First-principles data

MACE-MPA-0 (machine-learned potential) gives Tl2LiMnH6 in P-3m1, No. 164 a formation energy of 0.02 eV per atom.